Computed values

compound, space group, theory, rigidity modulus [GPa], E [GPa]
Er6MnBi2, P-62m, r²SCAN+rVV10, 36, 90
Cd2MnTe3, "P3m1, #156", r²SCAN+rVV10, 13, 35
La3Rh2, "R-3, #148", DFT (r2SCAN), 11, 32
Zr9C2N4, "P-3c1, #165", DFT (r2SCAN), 100, 256